HfZrInN (P-3m1, No. 164) by MACE-MPA-0 (machine-learned potential) -> bulk modulus K 146 GPa
HfPbS3Te (P3m1) by rVV10 -> frequency of the lowest Γ-point optical mode (negative values denote imaginary frequencies) 11.87 cm⁻¹